Computed values

| crystal | symmetry | theory | holes' distance to the next band at their edge [eV] |
|---|---|---|---|
| BaZnBe2O4 | P-62c | a calculation of effective masses (r²SCAN on HSE06's structure, without spin-orbit coupling) | 0.00 |
| Cs2AgBiF6 | Fm-3m | r2SCAN meta-GGA | 0.57 |
| orthorhombic PtAgPS2 | Cmc2_1, #36 | a calculation of effective masses (r²SCAN on HSE06's structure, without spin-orbit coupling) | 0.70 |
| LaPS | Pnma | a calculation of effective masses (r²SCAN on HSE06's structure, without spin-orbit coupling) | 0.04 |
| monoclinic In4Sb2Se9 | P2_1/m, #11 | a calculation of effective masses (r²SCAN on HSE06+D3's structure, without spin-orbit coupling) | 0.15 |
| rhombohedral BiAg3Cl6 | R-3, #148 | r2SCAN meta-GGA | 0.47 |
| cubic ordered Ba0.75Sr0.25O | Pm-3m, #221 | a calculation of effective masses (r²SCAN on HSE06's structure, without spin-orbit coupling) | 0.00 |
| tetragonal GaZn2CuSe4 | I-4, #82 | a calculation of effective masses (r²SCAN on HSE06's structure, without spin-orbit coupling) | 0.00 |
| Ag3CuS2 | I41/a | a calculation of effective masses (r²SCAN on HSE06's structure, without spin-orbit coupling) | 0.15 |
| Cd2SnO4 | Pbam | a calculation of effective masses (r²SCAN on HSE06's structure, without spin-orbit coupling) | 0.02 |
| orthorhombic AlMg2SbN4 | Pmn2_1, #31 | a calculation of effective masses (r²SCAN on HSE06's structure, without spin-orbit coupling) | 0.11 |
| monoclinic In4Sb2S9 | P2_1/m, #11 | a calculation of effective masses (r²SCAN on HSE06+D3's structure, without spin-orbit coupling) | 0.08 |